{"compound": "ZnMgPbF₆", "space_group": "P-31c", "method": "r2SCAN meta-GGA", "electric field gradient Vzz at Pb [×10²¹ V/m²]": -5.46, "EFG asymmetry (Pb)": 0.00, "electric field gradient Vzz at Mg [×10²¹ V/m²]": 0.23, "EFG asymmetry (Mg)": 0.00, "magnitude of CQ(Mg) [MHz]": 1.10, "highest NQR transition frequency for Mg [MHz]": 0.331}
{"compound": "SnMnAgSe₄", "space_group": "Imma", "method": "r2SCAN meta-GGA", "E_f [eV/atom]": -0.5}
{"compound": "Pd₄LaBa", "space_group": "F-43m", "method": "r2SCAN meta-GGA", "wavelength of the dip in R(λ) [nm]": 470, "dip reflectance [%]": 47}
{"compound": "C₁₈H₁₂N₄", "space_group": "P-1", "method": "r2SCAN+rVV10", "calculated smallest direct band-gap energy Eg,dir [eV]": 1.62}